Calculated properties

Crystal & Case & Theory & Remark & Result \\
\hline
initially bare α-Al2O3(0001), after replacing 10.2 O per nm² by S & reaction O(surface) + 1/2 S2(g) → S(surface) + 1/2 O2(g), 1.37 nm² slab cell & RPBE//r²SCAN+rVV10 & not checked against measurements; a rebuilt layer, which a real surface needn't reach & mean differential reaction energy over the range from zero to this coverage 2.13 eV \\
I-covered 4H-SiC(11$\bar{2}$0) (bare starting surface, 7.5 I nm⁻²) & reaction HI(g) → I(surface) + 1/2 H2(g), 1.07 nm² slab cell & rev-vdW-DF2//r²SCAN+rVV10 & r2SCAN+rVV10 missed its lab check on metals & mean differential reaction energy over the range from zero to this coverage -1.11 eV \\
F-substituted OH/Si(111) (one OH atop each outermost Si, 0.9 OH per nm² replaced) & reaction OH(surface) + HF(g) → F(surface) + H2O(g), 1.15 nm² slab cell & rev-vdW-DF2//r²SCAN+rVV10 & r2SCAN+rVV10 missed its lab check on metals & mean differential reaction energy over the range from zero to this coverage -0.30 eV \\
restructured C54 TiSi$_2$(001) with 5.1 I nm⁻² adsorbed on the initially bare surface & reaction I(g) → I(surface), 1.57 nm² slab cell & rev-vdW-DF2//r²SCAN+rVV10 & not checked against measurements; a rebuilt layer, which a real surface needn't reach & mean differential reaction energy over the range from zero to this coverage -3.15 eV \\
GaN(10-10), with one OH on each top Ga and one H on each top N, after replacing 2.0 OH per nm² by F & reaction OH(surface) + HF(g) → F(surface) + H2O(g), 0.99 nm² cell & RPBE//r²SCAN+rVV10 & not checked against measurements & mean differential reaction energy over the range from zero to this coverage -0.33 eV; ΔE$_r$ averaged over the coverage interval starting at 1.0 nm⁻² and ending at this coverage -0.34 eV \\
initially bare ZrN(100), after adsorbing 7.2 F per nm² & reaction 1/2 F2(g) → F(surface), 0.84 nm² cell & rev-vdW-DF2//r²SCAN+rVV10 & not checked against measurements & mean differential reaction energy over the range from zero to this coverage -4.65 eV; ΔE$_r$ averaged over the coverage interval starting at 4.8 nm⁻² and ending at this coverage -4.33 eV \\